DFT results

crystal & symmetry & case & theory & result \\
\hline
AuS & C2/m & -1.5% biaxial strain in the (100) plane & HSE06+D3 & a-axis lattice constant 8.560 Å; lattice parameter b 3.448 Å; unit cell dimension c 6.212 Å; crystal density 8.497 g cm⁻³; mean nearest-neighbor separation 2.305 Å; shortest Au–X distance (X in the first shell) 2.292 Å \\
SrInAlTe2Se2 & Pnc2, #30 & - & r2SCAN+D3(BJ)-ATM & volume 31.7 Å³ per atom \\